First-principles data

- Sc<sub>2</sub>Ba<sub>2</sub>O<sub>5</sub> [C2/m]: MACE-MPA-0 (machine-learned potential) (remark: without LO-TO splitting) highest optical phonon frequency at Γ 580 cm^-1
- zirconium molybdate [Pmn2<sub>1</sub>], +2% uniaxial strain parallel to [001]: DFT-PBEsol (remark: without LO-TO splitting) highest optical phonon frequency at Γ 996 cm^-1
- Sc2NiPd [P4/mmm]: DFT-HSE06 (remark: doubtful: differences from other cells or methods may come from unequal k-meshes, smearings or other settings; without LO-TO splitting) highest optical phonon frequency at Γ 275 cm^-1
- ZnPbP2 [I-42d]: DFT-PBEsol (remark: without LO-TO splitting) highest optical phonon frequency at Γ 334 cm^-1
- HgSrSi [P6<sub>3</sub>/mmc], +2.4% [0001] uniaxial strain, lateral dimensions fixed: SOGGA (remark: without LO-TO splitting) highest optical phonon frequency at Γ 268 cm^-1
- B20 PtAl [P213]: EAM (force field) (remark: without LO-TO splitting) highest optical phonon frequency at Γ 308 cm^-1
- ordered In<sub>0.8</sub>Ga<sub>0.2</sub>As<sub>0.8</sub>Sb<sub>0.2</sub> [R3m]: DFT-PBEsol (remark: without LO-TO splitting) highest optical phonon frequency at Γ 242 cm^-1
- Sn<sub>2</sub>AlFe<sub>4</sub>V [R-3m]: DFT-r2SCAN (remark: without LO-TO splitting) highest optical phonon frequency at Γ 307 cm^-1
- Ni<sub>2</sub>YLa<sub>2</sub> [Cmmm]: DFT-PBEsol (remark: without LO-TO splitting) highest optical phonon frequency at Γ 161 cm^-1
- ordered K<sub>0.5</sub>Li<sub>0.5</sub>CuBr<sub>2</sub> [I222], +1% uniaxial strain parallel to [010]: PBEsol+D3 (remark: without LO-TO splitting) highest optical phonon frequency at Γ 350 cm^-1
- ordered ZnS<sub>0.25</sub>Te<sub>0.75</sub> [P3m1]: DFT-r2SCAN (remark: without LO-TO splitting) highest optical phonon frequency at Γ 306 cm^-1
- CoIn2Cu [P4/mmm]: optPBE-vdW (remark: not the ground state; without LO-TO splitting) highest optical phonon frequency at Γ 162 cm^-1
- ordered InP<sub>0.25</sub>As<sub>0.5</sub>Sb<sub>0.25</sub> [Pmm2]: PET-MAD-S 1.6 (machine-learned potential) (remark: without LO-TO splitting) highest optical phonon frequency at Γ 301 cm^-1
- Pt<sub>3</sub>CoO<sub>6</sub> [Cmmm]: DFT-HSE06 (remark: not the ground state; without LO-TO splitting) highest optical phonon frequency at Γ 775 cm^-1
- AlIn<sub>3</sub>N<sub>3</sub>P [P3m1]: DFT-PBEsol (remark: without LO-TO splitting) highest optical phonon frequency at Γ 681 cm^-1
- ordered InAs<sub>0.4</sub>Sb<sub>0.6</sub> [R3m]: PET-OMAD-S (machine-learned potential) (remark: without LO-TO splitting) highest optical phonon frequency at Γ 207 cm^-1
- ordered W<sub>0.5</sub>Mo<sub>0.5</sub>S<sub>1.75</sub>Se<sub>0.25</sub> [P3m1], +1.5% equibiaxial strain in (0001): HSE06+D3(BJ) (remark: without LO-TO splitting) highest optical phonon frequency at Γ 495 cm^-1
- ordered Ba<sub>1.5</sub>Sr<sub>0.5</sub>MgS<sub>3</sub> [Cm]: DFT-PBEsol (remark: without LO-TO splitting) highest optical phonon frequency at Γ 306 cm^-1
- AlTiSr<sub>2</sub>O<sub>6</sub> [Fm-3m]: DFT-PBEsol (remark: without LO-TO splitting) highest optical phonon frequency at Γ 777 cm^-1
- Sn<sub>2</sub>Pb<sub>3</sub>Se<sub>5</sub> [R-3m]: DFT-r2SCAN (remark: without LO-TO splitting) highest optical phonon frequency at Γ 154 cm^-1
- CsAgPo [P4/nmm]: DFT (LDA) (remark: without LO-TO splitting) highest optical phonon frequency at Γ 101 cm^-1
- YHfNbO6 [P-31c]: DFT-PBEsol (remark: without LO-TO splitting) highest optical phonon frequency at Γ 716 cm^-1
- barium hexafluoroplumbate [R-3]: DFT-PBEsol (remark: without LO-TO splitting) highest optical phonon frequency at Γ 497 cm^-1
- ordered Mg<sub>0.25</sub>Zn<sub>0.75</sub>Se<sub>0.5</sub>Te<sub>0.5</sub> [P3m1], pressure: 4 GPa: DFT-r2SCAN (remark: without LO-TO splitting) highest optical phonon frequency at Γ 337 cm^-1
- CdCa<sub>3</sub>BaTe<sub>5</sub> [Cm], in the unit cell of BaSrCa<sub>3</sub>Te<sub>5</sub>: DFT-PBEsol (remark: without LO-TO splitting) highest optical phonon frequency at Γ 181 cm^-1
- SrMoF6 [P312]: DFT-PBEsol (remark: without LO-TO splitting) highest optical phonon frequency at Γ 610 cm^-1
- FeMoV<sub>2</sub> [Fm-3m]: DFT-PBEsol (remark: without LO-TO splitting) highest optical phonon frequency at Γ 269 cm^-1
- PtSBr<sub>2</sub> [P2<sub>1</sub>/m], +2% equibiaxial strain in (100): r2SCAN+rVV10 (remark: without LO-TO splitting) highest optical phonon frequency at Γ 385 cm^-1
- BiMgBaF [P4/nmm]: PET-MAD-S 1.6 (machine-learned potential) (remark: without LO-TO splitting) highest optical phonon frequency at Γ 272 cm^-1
- BiGa<sub>4</sub>As<sub>3</sub> [P-43m]: DFT-PBEsol (remark: without LO-TO splitting) highest optical phonon frequency at Γ 241 cm^-1
- Cd<sub>3</sub>STe<sub>2</sub> [Imm2]: DFT-r2SCAN (remark: without LO-TO splitting) highest optical phonon frequency at Γ 261 cm^-1
- Al5P4Sb [R3m]: HISS (remark: without LO-TO splitting) highest optical phonon frequency at Γ 488 cm^-1